{"formula": "P2S7", "sg": "P-1", "xc": "DFT (LDA)", "theoretical minimum direct band gap [eV]": 1.821}